crystal & symmetry & system & theory & surface energy averaged over both terminations [J m⁻²] & mean direction-averaged surface stress (tensile positive) [N/m] \\
\hline
YNiSn & P-62m & (11-21) surface, ending in 2 Ni over 2 Y and, on the other side, ending in NiSn over Y & r²SCAN & 1.19 & 1.4 \\